Simulation summary

ordered CaPd₂Sn₀.₅Ge₀.₅Si [P4mm, tetragonal], m/n superlattice, m = 2, n = 2 | r²SCAN | enthalpy of formation -0.75 eV/atom